Simulation summary

AgInC4N4 [P-43m], at 6 GPa
functional: r2SCAN
a: 6.117 Å
density: 2.371 g/cm³
mean NN distance: 1.331 Å
smallest first-neighbour distance of silver: 2.081 Å
first-shell Ag bond distance (max.): 2.081 Å
volume change: -12.80 %

MgCdSeS [Pmm2]
functional: r2SCAN
lowest zone-center optical phonon frequency (negative if imaginary): 45.63 cm^-1

Mg3Zn2Se2Te3 [R3m], +1% biaxial strain in the (10-10) plane
functional: r2SCAN
volume: 29.2 Å^3/atom

VSnSe2Te2 [No. 156]
functional: LAK
net magnetic moment μ: 0.17 μB/atom

WAs2 [P6422]
functional: PBEsol
remark: without LO-TO splitting
highest-frequency Γ mode without LO–TO splitting: 242 cm^-1

ordered AlP0.25As0.75 [No. 115]
functional: r2SCAN
a: 3.978 Å
lattice parameter c: 11.24 Å
density: 3.394 g/cm³
mean NN distance: 2.429 Å
smallest first-neighbour distance of arsenic: 2.449 Å
first-shell As bond distance (max.): 2.450 Å

ZnHg2CdTeS3 [No. 8]
functional: PBEsol
formation energy from the elements: -0.35 eV per atom

Ga2NiRuCa [No. 119]
functional: HSE06
volume: 17.7 Å^3/atom